Calculated properties

## In₂Al₅As₇ in R3m
PET-MAD-S 1.6 (machine-learned potential) results
elastic stiffness constant C44: 30.74 GPa
Hill-averaged Poisson ratio: 0.271
empirical Vickers hardness estimate: 5.230 GPa
polycrystalline longitudinal sound velocity: 5.054 km s⁻¹
polycrystalline transverse sound velocity: 2.832 km s⁻¹
elastic-constant Debye temperature T_D: 323.5 K

## Al₅P₃As₂ in R3m
BEEF-vdW results
theoretical minimum direct energy gap: 2.224 eV

## Ta3W2Mo in P2/m
EAM (force field) results
remark: without LO-TO splitting
highest phonon wavenumber at q = 0 (without LO–TO splitting): 234 cm^-1

## MgAgAsO₄ in Cmcm
r2SCAN+D3(BJ) results
remark: without LO-TO splitting
highest phonon wavenumber at q = 0 (without LO–TO splitting): 897 cm^-1

## Ba₂LaTaO₆ in R-3, +0.8% [1-100] uniaxial strain
DFT (PBEsol) results
remark: without LO-TO splitting
highest phonon wavenumber at q = 0 (without LO–TO splitting): 770 cm^-1

## zinc germanate in Imma
r2SCANh results
theoretical bandgap energy: 2.68 eV
experiment: Zn2GeO4 (R-3): band gap = 4.68 eV

## CsRbGa2O4 in I-4
DFT (PBEsol) results
low-frequency dielectric constant: 10.8

## InAsS₃Se in P1
DD-RSH-CAM results
theoretical minimum direct energy gap: 3.534 eV